DFT results

crystal, symmetry, system, method, remark, result
RuAl, Pm-3m, Pt on Ru's site at the top of the slip by [001] on (110), r2SCAN, this method probably overstates the magnetism, μ(Pt) at the nearest site to the fault plane 0.02 μB; magnetic moment of Pt far from the fault 0.00 μB
hexagonal Ti5Si3, P6_3/mcm, "Pt dopant on a Ti site (Pt_{Ti}), the lowest of the inequivalent sites", r2SCAN, a lower electronic state may exist, local magnetic moment on Pt 0.0 μB; Ω_rel -2.9 Å3; shortest Pt-Ti interatomic distance 2.59 Å; shortest Pt-Si interatomic distance 2.62 Å